YCo2RuC [P4/mmm] was studied in DFT-r2SCAN, where its electrons per atom (filled shells, C 2p) equals 3.4 and its band centre from the Fermi level (filled shells, C 2p) equals -5.51 eV.